Simulation summary

At the r²SCAN+rVV10 level, the (0001) surface of Li2SnN2 (space group P-3m1) shows a surface energy γ of 0.68 J/m².
At the r2SCAN level, CuMg11Sr (space group C2/m) shows a net magnetization of 0.00 μB/atom.
At the r2SCAN level, RhFe3 (space group P4/mmm) shows an average energy of a set of vacancies of 2.03 eV.
According to HSE06, Ta3LuO9 (space group P2_1/m) has a computed band-gap energy of 5.00 eV.
At the r2SCAN level, CoVNb (space group Amm2) shows a largest local moment of 1.48 Bohr magnetons, a saturation magnetisation μ_0M_s of 0.00 T, a spin polarization ratio at the Fermi energy (absolute value) of 0.00 % and a magnetic energy difference ΔE = E_other − EFM (lowest-energy other order) of -10 meV per magnetic atom.
At the r2SCAN level, the (111) face of AlNi9La2 (space group Cmmm) shows a surface energy γ of 1.79 J/m².
At the r2SCAN level, the (001) face of CrAlO3 (space group P2_1/m) shows an ionization energy of 5.96 eV.
At the r2SCAN level, the (112) face of In4Ba (space group I4/mmm) shows a workfunction of 3.63 eV.
At the r2SCAN level, ordered Mg0.75Hg0.25O (space group Pmn2_1) shows a shear modulus μ of 38 GPa and a Young's modulus of 103 GPa.
At the r2SCAN level, rock salt ThC (space group Fm-3m) shows a bulk modulus B0 of 139 GPa. As measured, it has a bulk modulus of 109 GPa.
According to r2SCAN, a neutral O monovacancy (V_{O}) in WInO4 (space group Cmmm) (O-rich) has a defect formation enthalpy ΔHf of 4.72 eV.
According to r²SCAN+rVV10, against HSE06's band edges, interstitial O in CdIn4Sb4Se (space group R3m) has an acceptor charge transition level referenced to the VBM of 0.19 eV and a depth of the deepest CTL from the closest band edge of 0.12 eV.
At the r2SCAN level, CoTi7C16O48 (space group P-1) shows a bulk modulus B0 of 36 GPa.
According to r2SCAN, the (110) surface of Ta5As4 (space group I4/m) has a surface energy γ of 1.05 J/m².
At the r²SCAN+rVV10 level, SnZr4S8 (space group R-3m) shows a calculated density of 3.99 g/cc, an energy above the convex hull of competing phases of 63 meV atom⁻¹, a crystal binding energy relative to isolated atoms of 5.57 eV per atom and a Fermi-level density of states of 0.39 per eV per atom.
At the r²SCAN+rVV10 level, TiYSi (space group P4/nmm) shows a bulk modulus B0 of 95 GPa.
At the r2SCAN level, ZnCu6Ge (space group Pmm2) shows an E_form of -0.03 eV per atom.
At the r2SCAN level, ZrCd8Zn7Si16P32 (space group I-4) shows a calculated density of 3.70 g/cc and a crystal binding energy relative to isolated atoms of 3.56 eV per atom.
At the r2SCAN level, the (0001) surface of Hf2ZnAl3 (space group P63/mmc) shows a surface energy γ of 1.84 J/m².
According to r2SCAN, MoGe63 (space group P-43m) has a shear modulus μ of 52 GPa and a Young's modulus of 126 GPa.
At the HSE06+D3 level, SnLi2Se3 (space group Cc) (element: H) shows an average binding energy of interstitial H of -0.65 eV, a ΔV/V0 on H insertion of 6.3 % and a computed band gap after filling with hydrogen of 2.03 eV.
At the r2SCAN level, SnCu2Li (space group P6_3/mmc) shows a cell volume per atom of 15.0 Å^3/atom.
At the r2SCAN level, the (103) surface of Ti4MnRu3 (space group P4/mmm) shows a workfunction of 4.24 eV.
According to r²SCAN (on a learned potential's structures, which DFT didn't relax again where its forces were small, with any size correction from that potential's own relaxations), Ba2La2O5 (space group C2/m) has an activation barrier for oxygen vacancy migration in three dimensions of 1.56 eV.